compound	symmetry	theory	result
Ca3PdSi3	Cmcm	DFT (r2SCAN)	unscreened plasma energy of free electrons 1.82 eV; least unscreened plasma energy over polarisations 1.08 eV; lowest plasmon 14.27 eV; sunlight absorbed by an opaque piece 51 %; daylight through a 10 nm film 30 %; width of hyperbolic range 0.00 eV
Sc2WRu3	Cmmm	DFT (r2SCAN)	unscreened plasma energy of free electrons 4.07 eV; least unscreened plasma energy over polarisations 3.09 eV; lowest plasmon 12.25 eV; sunlight absorbed by an opaque piece 43 %; daylight through a 10 nm film 14 %; width of hyperbolic range 0.00 eV
Y3Mg3Au2Al	P-62m	DFT (r2SCAN)	unscreened plasma energy of free electrons 3.80 eV; least unscreened plasma energy over polarisations 2.94 eV; lowest plasmon 11.99 eV; plasmonic quality −ε1/ε2 at 633 nm 0.46; sunlight absorbed by an opaque piece 36 %; daylight through a 10 nm film 27 %
Y4GeAsS2	P2/m	DFT (r2SCAN)	unscreened plasma energy of free electrons 3.88 eV; lowest plasmon 16.49 eV; sunlight absorbed by an opaque piece 63 %; daylight through a 10 nm film 49 %; width of hyperbolic range 0.00 eV; mean interband ε2 from 800 to 2500 nm 2.9